Cu₃Si₂ (No. 166), (101̄1) surface, 9.3 Å thick layer
functional: HSE06
work function Φ: 4.56 eV

SrAuAs (No. 187), (112̄0) surface, 11.0 Å thick layer
functional: PBEsol
work function Φ: 3.62 eV

Zr₂CoGa₃, slab model of the (101̄0) surface, ~9 Å thick, indexed on the ordered crystal's axes, outermost Ga replaced by Si
functional: LDA
work function Φ: 3.90 eV

V3Se4 (C2/m), (110) surface, 16.0 Å film
functional: PBEsol
remark: not the ground state
work function Φ: 4.75 eV

Ru₅Pt (No. 187), (112̄0) surface, 8.1 Å thick layer
functional: r2SCAN+SOC
work function Φ: 4.60 eV

CuZn₂Al (No. 59), (100) surface, 6.4 Å thick layer
functional: HISS
remark: doubtful
work function Φ: 4.60 eV

HfNbWC3 (P3m1), (11-20) surface, 6.3 Å film
functional: HSE06
work function Φ: 3.75 eV

ScInAlN₃ (No. 15), (010) surface, 9.3 Å thick layer
functional: PBEsol
remark: doubtful
work function Φ: 4.82 eV

PtAgBi₂ (No. 164), (101̄0) surface, 11.5 Å thick layer
functional: r²SCAN
work function Φ: 4.14 eV

HfSnS₂ (No. 166), (101̄0) surface, 10.0 Å thick layer
functional: r²SCAN
work function Φ: 4.46 eV

YZrBi (No. 129), (100) surface, 4.3 Å thick layer
functional: N12
work function Φ: 3.05 eV

LaAgZn₂ (No. 225), (110) surface, 12.1 Å thick layer
functional: r2SCAN+SOC
work function Φ: 3.13 eV

Sr₂Pd₂In₃ (No. 12), (001) surface, 13.9 Å thick layer
functional: r²SCAN
work function Φ: 3.73 eV

Y₃PdAg₂ (No. 123), (110) surface, 5.0 Å thick layer
functional: optB86b-vdW
work function Φ: 3.30 eV

BaCu₂Ga₅ (No. 71), (010) surface, 17.7 Å thick layer
functional: r2SCAN+SOC
work function Φ: 4.01 eV

CaZn₃Ge₂ (No. 12), (100) surface, 14.4 Å thick layer
functional: vdW-DF2
work function Φ: 3.93 eV

CsCl-type RhZn, (110) surface, 18.9 Å thick layer
functional: BLYP
work function Φ: 4.28 eV

ordered ZrSe₀.₅Te₁.₅ (No. 164), 2D sheet, 2 ML
functional: LDA
work function Φ: 5.24 eV

W3B2 (P4/mbm), (101) surface, 7.0 Å film
functional: r²SCAN
work function Φ: 4.28 eV

Zr₂Co₂Sn (No. 65), (100) surface, 7.7 Å thick layer
functional: v2-sregTM
work function Φ: 4.00 eV

Ru₃Co (No. 194), (0001) surface, 4.2 Å thick layer
functional: r²SCAN
remark: doubtful
work function Φ: 5.05 eV

Au₂Sb (No. 194), (112̄0) surface, 10.4 Å thick layer
functional: rev-vdW-DF2
work function Φ: 4.92 eV

ordered InAs₀.₅Sb₀.₅ (No. 12), (100) surface, 13.5 Å thick layer
functional: MS-PBEl
work function Φ: 4.01 eV

Al (P4132), (001) surface, 8.7 Å film
functional: r²SCAN
work function Φ: 4.16 eV
experiment: Al (fcc, Fm-3m): work function = 4.41 eV ((001) face)

CuSn2 (Fm-3m), (111) surface, 7.4 Å film
functional: OFR2
remark: doubtful
work function Φ: 4.09 eV

CoPtNiSi₃ (No. 160), (112̄0) surface, 3.7 Å thick layer
functional: optB88-vdW
remark: doubtful: the cells may differ in a second way, such as a distortion that only some of them made, so their differences needn't come from the stated change
work function Φ: 4.76 eV

SrGaP (No. 62), (010) surface, 9.1 Å thick layer
functional: PBEsol
work function Φ: 3.33 eV

Ti₄AuInC₂ (No. 187), (112̄0) surface, 6.1 Å thick layer
functional: HSE06
work function Φ: 3.51 eV

Sc₂ZnAl₂ (No. 127), (100) surface, 6.5 Å thick layer
functional: LDA
work function Φ: 3.53 eV

ordered TaNiGe₀.₅Si₀.₅ (No. 26), (010) surface, 21.2 Å thick layer
functional: HSE06
work function Φ: 4.32 eV

HfZrRuRh (No. 216), (110) surface, 4.6 Å thick layer
functional: HSE06
work function Φ: 3.96 eV

Zr₂MoCu, slab model of the (110) surface, approximately 7 Å thick, with Au on the outermost Cu sites
functional: vdW-DF3-opt2
work function Φ: 4.53 eV